DFT results

r2SCAN+D4 predicts that ZrTiTe4 (space group P2/m) has a mean atomic volume of 29.6 Å³ per atom.

DFT-LDA predicts that Li2PdIn (space group F-43m) has an enthalpy of formation of -0.54 eV/atom.